{"formula": "AgCrO4", "sg": "P-1", "xc": "Boltzmann equation in r2SCAN+U", "relative contribution of phonon coherences to the lattice thermal conductivity at 300 K (BTE, r2SCAN+U) [%]": 10.94, "mean relative phonon linewidth at 300 K (BTE, r2SCAN+U) [%]": 3.32}